Task: estimate the r²SCAN+rVV10 with PBEsol's Born charges and ε∞ result for an anatase cell of 8 TiO₂ units with 7 of its titanium atoms replaced by tin (single SQS, relaxed to zero stress, space group P4̄2m, ideal anatase axes with a ≤ b, single domain at 0 K and constant strain) (remark: this method missed its lab check).
Answer: permittivity between fields of ±1 MV/cm (along b) 12.1, polarization induced by 1 MV/cm (along b) 0.98 μC/cm² and energy density stored at 1 MV/cm (along b) 0.49 J/cm³

Q: What does RPBE//rev-vdW-DF2 give for the reaction AlH2(N(CH3)2)* → AlH(N(CH3)2)* + H* on Al-terminated θ-CuAl2(001)?
A: The activation barrier from the adsorbed reactant is 0.78 eV and the energy of the transition state relative to the gas-phase reactant is -0.64 eV.

Task: estimate the B2GP-PLYP-D3(BJ)//ωB97X-D3(BJ) result for gaseous CH2Cl2 (name: dichloromethane).
Answer: vertical ionization energy 11.30 eV and adiabatic ionization energy 10.96 eV

Q: What does rev-vdW-DF2 give for adsorbed SiCl₃CH₃ on Co/Si-terminated CoSi(100) (remark: this method missed its lab check on binding energies; an adsorbed state has a lower form, perhaps behind a barrier)?
A: The harmonic free energy of adsorption at 10 Pa (200 °C) is 0.56 eV, the harmonic free energy of adsorption at 10 Pa (300 °C) is 0.81 eV and the harmonic free energy of adsorption at 10 Pa (400 °C) is 1.05 eV.

Q: What does transition-state theory on HSE06-D3(BJ)//r²SCAN+rVV10 give for MoO2Cl2 adsorbed on a full inhibitor layer of ethanol (bound by EtOH + OH* → C2H5O* + H2O; 5.4 per nm²), less one molecule per cell, on amorphous Al₂O₃ film surface with an areal OH density of 7.2/nm² (1.11 nm² supercell, gas pressure 10 Pa) (remark: not checked against measurements; one patch of a glass that a learned potential made; the slab has a lower form; with estimated vibrations)?
A: The log10 of the equilibrium fractional coverage by the intact molecule, ignoring reactions (400 °C) is -7.2.

Task: estimate the PBE0-D3(BJ)//ωB97X-D3(BJ) result for the gas-phase dissociative ionization e⁻ + C2H4 → CH2⁺ + CH2 + 2 e⁻ (parent molecule: ethylene).
Answer: thermochemical threshold energy at 0 K 17.70 eV

Task: estimate the HISS result for an interstitial rhodium atom in 4H-carborundum (No. 186) (spin state with total moment 1 μB for defect charge +2 and 2 μB for defect charge +1) (remark: the spin is unsure; such values missed their lab check).
Answer: vertical emission energy if radiative (electron capture at charge +2) 1.89 eV, vertical photoionization energy (electron release from charge +1) 2.87 eV, vertical emission energy if radiative (hole capture at charge +1) 0.81 eV and vertical photoionization energy (hole release from charge +2) 1.79 eV

Q: What does optB88-vdW//rev-vdW-DF2 give for the surface reaction Ti(C₂H₅)(CH₃)Cl₂(a) → Ti(CH₃)Cl₂(a) + C₂H₅(a) over Al-terminated TiAl(110) (γ phase) (remark: the same calculation in rev-vdW-DF2 missed its lab check)?
A: The activation barrier from the adsorbed reactant is 0.71 eV.